{"formula": "CrPd6Bi", "sg": "P4/mmm", "xc": "DFT (r2SCAN)", "mean Bader effective charge Q_B of Cr [e]": 1.01, "mean Bader effective charge Q_B of Pd [e]": -0.28, "mean Bader effective charge Q_B of Bi [e]": 0.69}
{"formula": "Ca2HgF6", "sg": "Immm", "xc": "DFT (r2SCAN)", "mean Bader effective charge Q_B of Ca [e]": 1.70, "mean Bader effective charge Q_B of Hg [e]": 1.37, "mean Bader effective charge Q_B of F [e]": -0.79}
{"formula": "CaV2(PO4)3", "sg": "C2", "xc": "r²SCAN+U", "mean Bader effective charge Q_B of Ca [e]": 1.69, "mean Bader effective charge Q_B of V [e]": 2.21, "mean Bader effective charge Q_B of P [e]": 3.90, "mean Bader effective charge Q_B of O [e]": -1.49}
{"formula": "Y4CuAu3", "sg": "Pmm2", "xc": "DFT (r2SCAN)", "mean Bader effective charge Q_B of Y [e]": 1.68, "mean Bader effective charge Q_B of Cu [e]": -1.32, "mean Bader effective charge Q_B of Au [e]": -1.81}
{"formula": "YTi2Al20", "sg": "Fd-3m", "xc": "DFT (r2SCAN)", "mean Bader effective charge Q_B of Y [e]": 1.52, "mean Bader effective charge Q_B of Ti [e]": 0.71, "mean Bader effective charge Q_B of Al [e]": -0.15}
{"formula": "Cm2BrCl5", "sg": "Pm", "xc": "r²SCAN+rVV10", "Bader partial charge averaged over Cm sites [e]": 2.06, "mean Bader effective charge Q_B of Br [e]": -0.63, "mean Bader effective charge Q_B of Cl [e]": -0.70}
{"formula": "Y5Cu2Al", "sg": "I4/mcm", "xc": "DFT (r2SCAN)", "mean Bader effective charge Q_B of Y [e]": 1.28, "mean Bader effective charge Q_B of Cu [e]": -1.91, "mean Bader effective charge Q_B of Al [e]": -2.49}
{"formula": "Sc4In3", "sg": "R-3", "xc": "DFT (r2SCAN)", "mean Bader effective charge Q_B of Sc [e]": 1.27, "mean Bader effective charge Q_B of In [e]": -1.70}